{"compound": "PtSiSb", "space_group": "Pbca", "method": "HSE", "calculated band gap Eg [eV]": 0.39}
{"compound": "LiUO3", "space_group": "R3c", "method": "HSE", "calculated band gap Eg [eV]": 3.72}